Computed values

With r2SCAN+rVV10, we obtain for the (123) surface of Zn3K2Te4 [Ibam] a surface energy of 0.32 J/m².
Calculations on the (100) surface of MoYC2 [Pnma] with r2SCAN yield a surface energy of 2.12 J/m².
With r2SCAN+rVV10, we obtain for the (102) surface of Ag2CuPTe4 [I-4] a surface energy of 0.42 J/m².
With r2SCAN, we obtain for the (02-21) surface of FeGa [R-3m] a surface energy of 1.60 J/m².
With r2SCAN, we obtain for the (0001) surface of hexagonal close-packed rhenium a surface energy of 2.77 J/m².
With r2SCAN+D4, we obtain for the (0001) surface of tetraarsenic trisulfide [R-3m] a surface energy of 0.13 J/m².
With PBEsol, we obtain for the (150) surface of GaZr3C [Cmcm] a surface energy of 2.05 J/m².
Calculations on the (321) surface of quadruple perovskite YCu3Fe4O12 [Im-3] with r2SCAN yield a surface energy of 1.27 J/m².